Simulation summary

formula & system & functional & remark & result \\
\hline
Mn segregant at the N-terminated Mo(110)/TiN(111) coincidence interface & 0.98 nm² of interface per solute atom, surface cell ratio 14:13, relative rotation 0.8°, residual TiN strain 0.2% / -2.7% & RPBE & the same calculation in r2SCAN missed its lab check; an idealized interface, with no sites tried inside the TiN; the fracture surfaces are metastable & change in Griffith work of interfacial separation per solute atom (Rice-Wang, negative if embrittling), solute on the molybdenum fracture surface -0.53 eV \\
Zr at the coincidence interface of Mo(110) with β-Si3N4(0001) & one solute atom per 1.05 nm², matched at 15:2 surface cells, rotated by 19.5°, Si3N4 strained by 3.6% and 1.5% & RPBE & the same calculation in r2SCAN missed its lab check; an idealized interface, with no sites tried inside the Si3N4; the fracture surfaces are metastable & change in Griffith work of interfacial separation per solute atom (Rice-Wang, negative if embrittling), solute on the molybdenum fracture surface 0.47 eV \\
Fe at the Σ5 (210)[001] symmetric tilt grain boundary in bcc Mo & one solute atom per 0.89 nm² & RPBE & only its sign in r2SCAN was checked against measurements & ΔW_sep per solute atom (Rice-Wang), as-cleaved solute site, negative for embrittlement 0.05 eV \\
N at the Σ5 (001) twist GB in fcc Ir & 1 solute atom per 0.74 nm² & r2SCAN meta-GGA & only its sign was checked against measurements & Rice-Wang embrittlement energy per solute atom, signed negative for embrittlers and positive for cohesion enhancers, solute at its lowest-energy site on either fracture surface -1.45 eV; solute-induced change in work of separation, with the solute at its most stable site on either fracture surface -0.31 J m-2 \\
Ar segregated at the Σ3 (111)[1-10] symmetric tilt grain boundary in fcc Cu & 1 solute atom per 0.66 nm² & r2SCAN meta-GGA & only its sign was checked against measurements & Rice-Wang embrittlement energy per solute atom, signed negative for embrittlers and positive for cohesion enhancers, solute at its lowest-energy site on either fracture surface -6.08 eV; solute-induced change in work of separation, with the solute at its most stable site on either fracture surface -1.47 J m-2 \\